We ran r2SCAN+rVV10 on amorphous Hf₀.₇₂Ti₀.₁₈La₀.₁O₁.₉₅ (remark: a learned potential made the glass) and found that its gravimetric density is 8.219 g cm⁻³, its Young modulus is 134 GPa, its average coordination number of the cations is 6.36, its mean bond distance is 2.126 angstrom and its energy of formation is -3.67 eV/atom.
When melt-quenched amorphous Ni50W30B20 is calculated with r²SCAN (remark: a learned potential made the glass), the gravimetric density is 12.82 g cm⁻³, the mean coordination number (MCN) is 12.0, the mean bond distance is 2.506 angstrom and the energy of formation is 0.0172 eV/atom.
When glassy (SiO2)0.6(CaO)0.31(ZnO)0.09 is calculated with r2SCAN+rVV10 (remark: a learned potential made the glass), the gravimetric density is 2.815 g cm⁻³, the Young modulus is 69.7 GPa, the average coordination number of the cations is 4.63, the mean bond distance is 1.952 angstrom and the energy of formation is -3.01 eV/atom.
When melt-quenched amorphous Co50Ni18B32 (at.%) is calculated with r²SCAN (remark: a learned potential made the glass), the gravimetric density is 7.988 g cm⁻³, the mean coordination number (MCN) is 11.8, the mean bond distance is 2.332 angstrom and the energy of formation is -0.0383 eV/atom.
We ran r²SCAN on melt-quenched amorphous Fe37Co31B32 (at.%) (remark: a learned potential made the glass) and found that its gravimetric density is 7.496 g cm⁻³, its mean coordination number (MCN) is 11.9, its mean bond distance is 2.372 angstrom and its energy of formation is -0.0377 eV/atom.
When glassy La0.6Hf0.4O1.03N0.44 is calculated with r2SCAN+rVV10 (remark: a learned potential made the glass), the gravimetric density is 7.415 g cm⁻³, the Young modulus is 92.9 GPa, the average coordination number of the cations is 6.01, the mean bond distance is 2.361 angstrom and the energy of formation is -3.04 eV/atom.
When melt-quenched amorphous Mo55Ti5B40 (at.%) is calculated with r²SCAN (remark: a learned potential made the glass), the gravimetric density is 8.255 g cm⁻³, the mean coordination number (MCN) is 11.5, the mean bond distance is 2.575 angstrom and the energy of formation is -0.134 eV/atom.
When amorphous Zn60W20Ge11Si9 oxide is calculated with r2SCAN+rVV10 (remark: a learned potential made the glass), the gravimetric density is 5.501 g cm⁻³, the Young modulus is 66.7 GPa, the average coordination number of the cations is 4.46, the mean bond distance is 1.905 angstrom and the energy of formation is -1.95 eV/atom.